First-principles data

a near-interface Si dangling bond (three N neighbours) with an extra S, Si3N4 on polar-face GaN (N-face (000-1) GaN/a-Si3N4 interface 2, 1.0 Å into the Si3N4) was studied in hybrid DFT (HSE06) (remark: one site in one model; a lower structure may be missing; the passivant also bonds to other atoms; its rebonding leaves an atom further out short of a bond; involves a charge at which the stack's own anions bond to each other; this method missed its lab check), where its defect transition level (+1/-1) above EV of GaN equals 2.08 eV. Within HISS, a Ga vacancy decorated with 2 H atoms near the Al2SiO5/GaN(0001) interface (3.5 Å into the GaN from its (0001) gallium-face interface with Al2SiO5 (interface 1)) (remark: one site in one model; a metastable level in HSE06; includes a wider rearrangement of the stack; an unsure charge correction; a broken-symmetry spin state; the same calculation in HSE06 missed its lab check) is found to have a defect transition level (+2/+1) above EV of GaN of 1.85 eV. V_Al near the Al0.5Ga0.5N/GaN(0001) interface, with the Al0.5Ga0.5N pseudomorphic (GaN (000-1) N-face against Al0.5Ga0.5N, interface 2, 1.0 Å into Al0.5Ga0.5N, site bonded to 4 N) was studied in TASK (remark: one site in one model; one charge is only metastable; the defect moves or rebonds away from this site; a broken-symmetry spin state; the same calculation in HSE06 missed its lab check), where its defect transition level (+2/+1) above EV of GaN equals -0.31 eV. Si on Ga's site with added H near the interface of Al2O3 on GaN(0001) (3.5 Å into the GaN from its (0001) gallium-face interface with Al2O3 (interface 1)) was studied in hybrid DFT (HSE06) (remark: one site in one model; one charge is only metastable; the passivant doesn't stay bonded at the defect; its depth differs with its charge; this method missed its lab check), where its defect transition level (+2/+1) above EV of GaN equals 3.83 eV. Within HISS, oxygen vacancy (V_O) in the vicinity of the SiO2/GaN(1-100) interface (d = 5.4 Å from interface 1 into a-SiO2, local coordination 2 × Si) (remark: one site in one model; the same calculation in HSE06 missed its lab check) is found to have a defect transition level (+2/0) above EV of GaN of 1.29 eV. Within HISS, an Al vacancy near the interface of pseudomorphic Al0.25Ga0.75N on GaN(0001) (6.1 Å into the Al0.25Ga0.75N from interface 2, the N face, (000-1), of GaN against Al0.25Ga0.75N, at a site bonded to 4 N) (remark: one site in one model; a metastable level in HSE06; the defect moves or rebonds away from this site; a broken-symmetry spin state; the same calculation in HSE06 missed its lab check) is found to have a defect transition level (+2/+1) above EV of GaN of 0.31 eV.